gallium monoxide (GaO) (Immm, orthorhombic), (100)-oriented surface, thickness t = 9.8 Å | GGA-PBEsol | EA: 4.04 eV
calcium zinc oxysulfide (CaZnOS) (P6₃mc, hexagonal), (112̄0)-oriented surface, thickness t = 3.7 Å | r²SCAN+D3(BJ)-ATM | EA: 2.11 eV
CsPbCl₂Br (P4/mbm, tetragonal), (100)-oriented surface, thickness t = 7.7 Å | HSE | EA: 2.88 eV
Ba5P4 (Cmce), (001) surface, 4.2 Å film | HSE | EA: 1.38 eV